Computed values

Compound; Space group; Case; Method; Result
Pd-Zn compound Pd₃Zn₈; C2/m, monoclinic; -; PET-OMat-S (machine-learned potential); minimum optical phonon frequency ω_min at the Γ point (imaginary modes negative) 62.18 1/cm
Zr6MnSn2; P-62m; -; PET-OMat-S (machine-learned potential); minimum optical phonon frequency ω_min at the Γ point (imaginary modes negative) 75.23 1/cm
Os-In compound OsIn₃; P4₂/mnm, tetragonal; -; BEEF-vdW; minimum optical phonon frequency ω_min at the Γ point (imaginary modes negative) 44.92 1/cm
InScB2N4; P3m1; -; DFT (PBEsol); "minimum optical phonon frequency ω_min at the Γ point (imaginary modes negative) -57.23 1/cm; strong-absorption edge at α = 10 × 10⁴ cm⁻¹ 2.774 eV; reflectance R at λ = 589 nm 24.53 %; optical constant n at 589 nm 2.960; 589 nm extinction coefficient 0.079; optical constant n at 193 nm 2.370"
Mg-Ti-Pt compound MgTi₂Pt₉; P4/mmm, tetragonal; -; EAM (force field); minimum optical phonon frequency ω_min at the Γ point (imaginary modes negative) 45.83 1/cm
Ca₂GeSe₄; P2₁/m, monoclinic; -; PET-OMAD-S (machine-learned potential); minimum optical phonon frequency ω_min at the Γ point (imaginary modes negative) -67.19 1/cm
Pt-Ag-Sn compound Pt₄Ag₃Sn; I4/mmm, tetragonal; -; DFT (PBEsol); minimum optical phonon frequency ω_min at the Γ point (imaginary modes negative) 74.72 1/cm
AsGa₆Sb₅; C222, orthorhombic; -; PET-MAD-S 1.6 (machine-learned potential); minimum optical phonon frequency ω_min at the Γ point (imaginary modes negative) 60.41 1/cm
iridium gold sulfide IrAuS₄; P2/m, monoclinic; -; MACE-MPA-0 (machine-learned potential); minimum optical phonon frequency ω_min at the Γ point (imaginary modes negative) 64.13 1/cm
In₂O₁₁Si₄; P1̄, triclinic; -; MACE-MPA-0+D3(BJ) (machine-learned potential); minimum optical phonon frequency ω_min at the Γ point (imaginary modes negative) -229.0 1/cm
Fe-Al compound Fe₇Al; I4/mmm, tetragonal; -; DFT (PBEsol); minimum optical phonon frequency ω_min at the Γ point (imaginary modes negative) 186.0 1/cm
Au-Ag-Ga compound Au₄AgGa; Cmmm, orthorhombic; -; DFT (PBEsol); minimum optical phonon frequency ω_min at the Γ point (imaginary modes negative) -34.48 1/cm
Au₂STe; Cmc2₁, orthorhombic; -; DFT (PBEsol); minimum optical phonon frequency ω_min at the Γ point (imaginary modes negative) 22.95 1/cm
CO₂-III; -; at 6 GPa; HSE06+D3; minimum optical phonon frequency ω_min at the Γ point (imaginary modes negative) 99.91 1/cm
cadmium strontium rhodium oxide CdSr₂RhO₅; Immm, orthorhombic; -; PET-MAD-S 1.6 (machine-learned potential); minimum optical phonon frequency ω_min at the Γ point (imaginary modes negative) -131.1 1/cm
GaInNSb; P3m1, trigonal; -; SevenNet-l3i5 (machine-learned potential); minimum optical phonon frequency ω_min at the Γ point (imaginary modes negative) 50.24 1/cm